Computed values

dried amorphous SiO2, with strained, exposed Si and 1.4 free OH per nm², C atom (in C2H5; bonded to 3 H and C) of reacted GaEt3 (split into C4H10Ga (on O) and C2H5 (on Si)), coverage 0.69 per nm² by HSE06 ΔSCF on r²SCAN+rVV10 geometries (remark: not checked against measurements; one small patch, and a learned potential made the glass; the surface is metastable, as it has a lower form; other products may be lower) => C 1s core-level shift with respect to C bound to 3 H and one C in gas-phase triethylgallium 0.57 eV
clean (-111) face of HfO2 in the monoclinic phase, C atom (in C5H7O2; bonded to 3 H and C; one of 2 alike) of reacted acetylacetone (enol) (split into C5H7O2 (on Hf) and H (on O)), surface coverage 0.76 nm⁻² by PBEsol ΔSCF on r²SCAN+rVV10 geometries (remark: not checked against measurements; other products may be lower) => C 1s BE shift from Hacac vapor (reference atom: C bonded to 3 H and C, heavy-neighbor distance 1.50 Å) -0.66 eV
amorphous Si3N4 with 4.3 NH2 and 4.3 NH per nm², C atom (in a molecule with no bond to the surface; bonded to H and 2 O) of intact adsorbed HCOOH, coverage 0.86 per nm² by HSE06 ΔSCF on r²SCAN+rVV10 geometries (remark: not checked against measurements; one small patch, and a learned potential made the glass; the surface is metastable, as it has a lower form; less sure, as electrons probably drifted into a level that the hole pulls down) => C 1s core-level shift relative to C bonded to H and 2 O in gas-phase HCOOH -2.77 eV
pristine W(110), C atom (in C6H18HfN3; bonded to 3 H and N; one of 6 alike) of the adsorbed product of the step Hf(NMe2)4 → Hf(NMe2)3* + NMe2*, surface coverage 0.88 nm⁻² by PBEsol ΔSCF on r²SCAN+rVV10 geometries (remark: not checked against measurements; the product may have lower forms) => C 1s core-level shift relative to C bonded to 3 H and N in gas-phase Hf(NMe2)4 (adsorbate-free surface's work function added) -0.62 eV
Mo(110) with half a monolayer of O adsorbed at three-fold hollows in a (2×1) pattern, C atom (bonded to H and 2 N; C-N 1.33 Å) of intact adsorbed 1,2,4-triazole, surface coverage 0.89 nm⁻² by PBEsol ΔSCF on r²SCAN+rVV10 geometries (remark: not checked against measurements) => core-level C 1s binding-energy shift (relative to C bonded to H and 2 N in gaseous triazole, 1.32 and 1.34 Å from its heavy neighbours, after adding the adsorbate-free surface's work function) -1.44 eV
O-covered Ir(111) (0.25 ML, fcc sites, 2×2), C atom (in C6H14NSi; bonded to 3 H and C; one of 4 alike) of reacted SiH3(NiPr2) (split into C6H14NSi (on Ir and O), 2 × H (on Ir) and OH (with O from the slab, with no bond to the surface)), surface coverage 0.98 nm⁻² by r²SCAN ΔSCF on r²SCAN+rVV10 geometries (remark: not checked against measurements; other products may be lower) => ΔBE(C 1s) vs. C bonded to 3 H and C in SiH3(NiPr2)(g) after adding Φ of the adsorbate-free surface -0.92 eV, initial-state contribution to the C 1s core-level shift relative to C bonded to 3 H and C in gas-phase SiH3(NiPr2) (work function of the adsorbate-free surface added) 0.74 eV, C 1s final-state shift vs. C bonded to 3 H and one C in gas-phase SiH3(NiPr2) after addition of the adsorbate-free substrate's work function -1.66 eV
bare Si(100) in the p(2×2) buckled-dimer reconstruction, C atom (in C5H7O; bonded to 2 C, and to Si of the surface) of reacted acetylacetone (enol) (split into C5H7O (on Si) and OH (on Si)), surface coverage 0.85 nm⁻² by PBEsol ΔSCF on r²SCAN+rVV10 geometries (remark: not checked against measurements; other products may be lower; less sure, as electrons probably drifted into a level that the hole pulls down) => ΔE_b(C 1s) relative to the C site in an isolated Hacac molecule bonded to O and 2 C (non-H neighbors at 1.31, 1.38 and 1.49 Å) -3.70 eV
bare RuAl(110), C atom (bonded to 3 H and N; one of 2 alike) of intact adsorbed SiH3(NMe2), coverage 1.00 per nm² by RPBE ΔSCF on r²SCAN+rVV10 geometries (remark: not checked against measurements; at best metastable, as a reacted form is lower) => core-level C 1s binding-energy shift (relative to C bonded to 3 H and N in gaseous SiH3(NMe2), after adding the adsorbate-free surface's work function) -1.12 eV
SiO2 film on (11-20)-oriented 4H-SiC, C atom (bonded to 4 Si at 1.85 to 1.92 Å; 3.1 Å from the defect's centre; 5.3 Å into the 4H-SiC from the interface) at a C vacancy (charge +2; 3.8 Å into the 4H-SiC from the interface) in a stack by HSE06 ΔSCF (remark: atoms' shifts narrowly missed their lab check; one small model of the interface) => E_B(C 1s) − ⟨E_B⟩(C 1s inside defect-free 4H-SiC) 1.08 eV
amorphous Al2O3 with 7.2 OH groups/nm², C atom (in CHF2; bonded to H and 2 F, and to O of the surface) of reacted CF2 (turned into CH2F2O (with H2O from the slab, with no bond to the surface)), surface coverage 0.90 nm⁻² by HSE06 ΔSCF on r²SCAN+rVV10 geometries (remark: not checked against measurements; one small patch, and a learned potential made the glass; the surface is metastable, as it has a lower form; other products may be lower) => C 1s BE shift from C with 2 bonded F neighbors in CF2 vapor -0.91 eV
bare Cu(111), C atom (in CO; bonded to O, and to Cu of the surface) of reacted Cr(CO)6 (split into C5CrO5 (on Cu) and CO (on Cu)), coverage 1.14 per nm² by PBEsol ΔSCF on r²SCAN+rVV10 geometries (remark: not checked against measurements; other products may be lower) => C 1s BE shift (adsorbate-free surface WF added, ref. C bound to O and Cr in Cr(CO)6 gas) -2.44 eV
clean NiSi(010) slab (Miller indices referred to the Pnma cell with b shortest), C atom (in C10H10Ru; bonded to 2 C and Ru, and to Si of the surface) of reacted RuCp2 (rearranged), surface coverage 0.89 nm⁻² by RPBE ΔSCF on r²SCAN+rVV10 geometries (remark: not checked against measurements; the thin slab distorts; the surface is metastable, as it has a lower form; other products may be lower) => C 1s core-level shift (CLS) referenced to C with one H, 2 C and one Ru as neighbors in the free ruthenocene molecule, with the adsorbate-free substrate's work function added -0.98 eV
pristine Ru(0001), C atom (bonded to 3 C and Ru; one of 2 alike) of intact adsorbed tricarbonyl(2,3-dimethylbutadiene)ruthenium, surface coverage 0.99 nm⁻² by RPBE ΔSCF on r²SCAN+rVV10 geometries (remark: not checked against measurements; at best metastable, as a reacted form is lower; a charge-transfer final state, so the main line may lie higher) => core-level C 1s binding-energy shift (relative to C bonded to 3 C and Ru in gaseous Ru(dmbd)(CO)3, after adding the adsorbate-free surface's work function) -1.22 eV
amorphous InGaZnO4 with 6.9 OH groups/nm², C atom (bonded to 3 H and N; one of 8 alike) of intact adsorbed Ti(NMe2)4, surface coverage 0.86 nm⁻² by r²SCAN ΔSCF on r²SCAN+rVV10 geometries (remark: not checked against measurements; one small patch, and a learned potential made the glass; the surface is metastable, as it has a lower form) => shift in carbon 1s binding energy from that of carbon bonded to 3 H and N in gaseous tetrakis(dimethylamino)titanium -0.33 eV, initial-state part of the C 1s shift (relative to C bonded to 3 H and N in gaseous Ti(NMe2)4) 0.51 eV, final-state (screening) part of the C 1s shift (relative to C bonded to 3 H and N in gaseous Ti(NMe2)4) -0.84 eV
bare CoSi2(111), ending in a Si-Co-Si trilayer, C atom (bonded to O and Mo; one of 5 alike) of intact adsorbed Mo(CO)6, coverage 0.91 per nm² by r²SCAN ΔSCF on r²SCAN+rVV10 geometries (remark: not checked against measurements; at best metastable, as a reacted form is lower) => chemical shift ΔE_b of the C 1s photoelectron line after adding the work function of the surface without adsorbates, taking C attached to O and Mo in gas-phase Mo hexacarbonyl as zero -1.97 eV, initial-state part of the C 1s shift (relative to C bonded to O and Mo in gaseous hexacarbonylmolybdenum, after adding the adsorbate-free surface's work function) 0.76 eV, final-state (screening) part of the C 1s shift (relative to C bonded to O and Mo in gaseous hexacarbonylmolybdenum, after adding the adsorbate-free surface's work function) -2.73 eV
bare AlN(10-10), C atom (in C5H7O2; bonded to H and 2 C) of reacted acetylacetone (enol) (split into C5H7O2 (on Al and N) and H (on N)), coverage 1.08 per nm² by r²SCAN ΔSCF on r²SCAN+rVV10 geometries (remark: not checked against measurements; other products may be lower) => C 1s core-level shift (CLS) referenced to the C with H and 2 C as bonded neighbors in an isolated Hacac molecule -2.02 eV, initial-state part of the C 1s shift (relative to C bonded to H and 2 C in gaseous Hacac) -0.60 eV, final-state (screening) part of the C 1s shift (relative to C bonded to H and 2 C in gaseous Hacac) -1.42 eV
hydroxyl-terminated MgO(111) with 13.1 bridging OH groups per square nanometer, C atom (in C6H18HfN3; bonded to 3 H and N; one of 6 alike) of the adsorbed product of the step O-H* + Hf(NMe2)4 → O-Hf(NMe2)3* + HNMe2, surface coverage 1.09 nm⁻² by r²SCAN ΔSCF on r²SCAN+rVV10 geometries (remark: not checked against measurements; the product may have lower forms) => C 1s CLS vs. the C site with one N and 3 H as bonded neighbours in gas-phase TDMAHf -2.76 eV, initial-state C 1s binding energy shift (vs. C bound to 3 H and N in gaseous TDMAH) -1.86 eV, part of the C 1s core-level shift arising from screening of the core hole, referenced to C bonded to 3 H and N in tetrakis(dimethylamino)hafnium vapor -0.90 eV
4H-silicon carbide, O-vacancy pair (O(C)–V(Si)), 4H polytype, charge -2, on the Si site with 4 C at 1.88 to 1.89 Å and the C site with 4 Si at 1.88 to 1.90 Å, atom: C with 3 Si at 1.77 to 1.78 Å, 2.1 Å from the defect by r²SCAN ΔSCF (remark: such values missed their lab check) => carbon 1s core-electron binding energy minus its value at the same site in the defect-free lattice -2.67 eV, C 1s core-level binding energy shift relative to the average over C sites in the perfect crystal -2.70 eV, initial-state term of ΔE_B(C 1s) (defective minus perfect crystal, same site) -2.50 eV, screening contribution to the C 1s binding-energy shift with respect to the corresponding site in the pristine crystal -0.17 eV
(111) face of TiN with a full O adlayer, one-third H-capped, occupying the positions of the missing next N layer, C atom (in a molecule with no bond to the surface; bonded to 3 H and N; one of 3 alike) of intact adsorbed NMe3, surface coverage 1.08 nm⁻² by RPBE ΔSCF on r²SCAN+rVV10 geometries (remark: not checked against measurements; an idealized termination; the hole is probably overscreened in this small cell; a charge-transfer final state, so the main line may lie higher) => core-level C 1s binding-energy shift (relative to C bonded to 3 H and N in gaseous NMe3, after adding the adsorbate-free surface's work function) -0.37 eV